Formula & Symmetry & Theory & Result \\
\hline
CaLaAlGeN4 & P21 & an estimate of Ce³⁺'s light (r2SCAN+U ΔSCF and a learned potential's force constants) & estimated ΔE_Stokes(Ce³⁺) 0.19 eV; estimated FWHM of each of the two Ce³⁺ emission bands at 300 K 180 meV \\
ScZrTi6N8 & Fm-3m & r²SCAN & G-modulus 186 GPa; elastic modulus (E) 455 GPa \\